Simulation summary

1. SnIn3Zn4Ba2 (P-4m2), point defect Al_Zn (site 2 of 3), site fraction 1/16: vdW-DF3-opt1 density of electronic states g(E) within roughly 0.4 eV on either side of the Fermi level 0.426 states/eV per atom
2. TiCo4Al3 (I4/mmm), neutral Co-on-Al antisite (site 2 of 2), 32-atom cell: DFT (r2SCAN) density of electronic states g(E) within roughly 0.4 eV on either side of the Fermi level 0.406 states/eV per atom, degree of spin polarisation around E_F 48.70 %, cell spin magnetic moment 10.48 μ_B, largest single-site spin moment (m_max) 2.161 μ_B
3. Fe2Co2SiGe (Pmn21): vdW-DF-cx density of electronic states g(E) within roughly 0.4 eV on either side of the Fermi level 1.007 states/eV per atom, degree of spin polarisation around E_F -45.89 %, largest single-site spin moment (m_max) 2.200 μ_B
4. Cu3VZr2 (R-3m): optB88-vdW density of electronic states g(E) within roughly 0.4 eV on either side of the Fermi level 1.123 states/eV per atom, degree of spin polarisation around E_F 0.72 %, largest single-site spin moment (m_max) 1.105 μ_B
5. Bi4As3 (R-3m), neutral point defect C_i, 28 atoms/cell: HISS density of electronic states g(E) within roughly 0.4 eV on either side of the Fermi level 0.424 states/eV per atom
6. Ga6IrBa (P4/mmm), point defect La_Ba, site fraction 1/4: DFT (PBEsol) density of electronic states g(E) within roughly 0.4 eV on either side of the Fermi level 0.374 states/eV per atom
7. Ir7Zr (Fm-3m): DFT (PBEsol) density of electronic states g(E) within roughly 0.4 eV on either side of the Fermi level 0.733 states/eV per atom
8. AlHf4P (I422): DFT (LDA) density of electronic states g(E) within roughly 0.4 eV on either side of the Fermi level 0.519 states/eV per atom
9. IrO2 (iridium oxide) (P42/mnm), point defect Y_Ir, site fraction 1/8: hybrid DFT (HSE06) density of electronic states g(E) within roughly 0.4 eV on either side of the Fermi level 0.360 states/eV per atom
10. Al4RhMg2Ge2 (C2/m): MS-PBEl density of electronic states g(E) within roughly 0.4 eV on either side of the Fermi level 0.241 states/eV per atom
11. In3AgTi4 (Fmmm): r2SCAN+SOC density of electronic states g(E) within roughly 0.4 eV on either side of the Fermi level 0.954 states/eV per atom
12. GaHf3C (Cmcm), point defect Mn_Hf (14-fold site), dopant: Mn, 5.56%: hybrid DFT (HSE06) density of electronic states g(E) within roughly 0.4 eV on either side of the Fermi level 0.402 states/eV per atom, degree of spin polarisation around E_F 1.50 %, cell spin magnetic moment 3.12 μ_B, largest single-site spin moment (m_max) 3.698 μ_B
13. Mo2NbTaS8 (Pmm2), neutral point defect S_i, 24 atoms/cell: rev-vdW-DF2 density of electronic states g(E) within roughly 0.4 eV on either side of the Fermi level 0.234 states/eV per atom
14. Sc3Si5 (P-62m): PBEsol+SOC density of electronic states g(E) within roughly 0.4 eV on either side of the Fermi level 0.356 states/eV per atom
15. Zn3NiZr2 (P63/mmc): SOGGA density of electronic states g(E) within roughly 0.4 eV on either side of the Fermi level 0.875 states/eV per atom
16. Cu2ZnSnSe3Te (Cm): hybrid DFT (HSE06) density of electronic states g(E) within roughly 0.4 eV on either side of the Fermi level 0.018 states/eV per atom
17. VCr3InTe8 (R3m): r2SCAN+rVV10 density of electronic states g(E) within roughly 0.4 eV on either side of the Fermi level 0.314 states/eV per atom, degree of spin polarisation around E_F 74.56 %, largest single-site spin moment (m_max) 3.255 μ_B
18. WMo2SnS8 (P3m1), neutral S vacancy (site 1 of 8), 36-atom cell: hybrid DFT (HSE06) (remark: doubtful: the cells may differ in a second way, such as a distortion that only some of them made, so their differences needn't come from the stated change) density of electronic states g(E) within roughly 0.4 eV on either side of the Fermi level 0.021 states/eV per atom
19. InPdCa (P31m): MS-B86bl density of electronic states g(E) within roughly 0.4 eV on either side of the Fermi level 0.475 states/eV per atom
20. AlCo3Ti2 (Cmmm): DFT (r2SCAN) density of electronic states g(E) within roughly 0.4 eV on either side of the Fermi level 0.351 states/eV per atom, degree of spin polarisation around E_F 81.81 %, largest single-site spin moment (m_max) 1.161 μ_B
21. Fe3RuZn12 (Amm2): hybrid DFT (HSE06) (remark: not the ground state) density of electronic states g(E) within roughly 0.4 eV on either side of the Fermi level 0.238 states/eV per atom, degree of spin polarisation around E_F 1.58 %, largest single-site spin moment (m_max) 2.811 μ_B
22. Al6TiSc (P4/mmm), neutral point defect v_Al (next to 8 Al, 2 Sc and 2 Ti), 32 atoms/cell: DFT (PBEsol) density of electronic states g(E) within roughly 0.4 eV on either side of the Fermi level 0.384 states/eV per atom
23. Al3Cu2Ru (P4/mmm), neutral point defect C_i, 24 atoms/cell: DFT (r2SCAN) density of electronic states g(E) within roughly 0.4 eV on either side of the Fermi level 0.211 states/eV per atom
24. YRhPt (Imma), neutral Y-on-Pt antisite, 36-atom cell: rev-vdW-DF2 density of electronic states g(E) within roughly 0.4 eV on either side of the Fermi level 0.730 states/eV per atom